Calculated properties

1. AgBF5 in P4/n: DFT (PBEsol) density of states within about 0.4 eV of the Fermi level 0.180 states/eV per atom